First-principles data

Within PBE+D3(BJ), NbWO4 (P-6m2, no. 187) (under biaxial strain of +1.5% in the (0001) plane, other dimensions fixed) is found to have an average DOS within approximately ±0.2 eV of the Fermi level of 0.426 states/eV per atom and an average of the two in-plane principal stresses (tension taken as positive) of 8.790 GPa.